DFT results

We ran r²SCAN+rVV10 on Fe substituting for Pt (next to 6 Zn) in La2Pt5Zn5 (Pmmm) (1 in 10) and found that its substitution energy is 2.02 eV.

When a neutral vacancy on the cesium sublattice in ZrCs2Cl4Br2 (C2/m) (36-atom cell) is calculated with TASK, the net spin moment of the cell is 1 μB and the largest spin moment on one atom is 0.081 μB.

When an AlCu2Ag(110) slab (P4mm) (8.7 Å film) is calculated with HSE06 (remark: doubtful: it includes the strain energy of another functional's geometry), the surface energy is 1.11 J/m2.

We ran r2SCAN on an Ag2Au2La(101) slab (I4/mmm) (11.5 Å film) and found that its mean distance to the nearest neighbour is 2.846 Å, its distance between the film's outermost nuclei is 10.41 Å and its shortest distance between two atoms is 2.763 Å.

When Sb substituting for Ge (site 5 of 6) in Ge6C (C2/m) (1 in 24) is calculated with r2SCAN, the density of states within about 0.4 eV of the Fermi level is 0.090 states/eV per atom.

When titanium-site antimony in TiGeO4 (P2/c) (1 in 4) is calculated with SCAN0, the theoretical widest gap near the Fermi level is 4.319 eV and the theoretical gap between filled and empty levels is 0.000 eV.

When the (11-20) surface of FrRuF6 (R-3m) (12.2 Å film) is calculated with r²SCAN+D3(BJ), the net moment is 0.38 μB/atom.

When V5Au (P2/m) is calculated with HISS+SOC, the theoretical band gap is 0.00 eV.

When the (110) surface of ScRhCoIn (F-43m) (6.6 Å film) is calculated with HSE06, the theoretical band gap is 0.00 eV.

We ran LDA on Ni3Co10Ir (P3m1) (remark: doubtful: it includes the strain energy of another functional's geometry) and found that its energy of formation is 0.06 eV/atom.

When AgAuMg2 (P4/mmm) is calculated with r2SCAN, the density of states within about 0.4 eV of the Fermi level is 0.273 states/eV per atom.

We ran HSE06 on the (110) surface of NbIr8 (I4/mmm) (5.8 Å film) and found that its work function is 5.00 eV.

We ran r²SCAN+D4 on an ordered Cd0.2Hg0.2Zn0.6Te(11-20) slab (R3m) (4.4 Å film) and found that its ionization energy is 5.53 eV.

We ran r2SCAN on S substituting for N (next to 5 Hf and 1 Ti) in Hf2TiN3 (P21/m) (1 in 12) and found that its lattice constant a is 5.515 Å, its lattice constant b is 3.196 Å, its lattice constant c is 7.787 Å, its mean distance from the doped site to its 6 nearest neighbours is 2.437 Å and its change in volume per atom is 4.205 %.

When a lithium cyanamide(100) slab (I4/mmm) (7.3 Å film) is calculated with LAK, the electron affinity is 1.32 eV.

We ran WC on a PdSr3Ba(110) slab (Cmc21) (14.8 Å film) (remark: doubtful: it includes the strain energy of another functional's geometry) and found that its surface energy is 0.67 J/m2.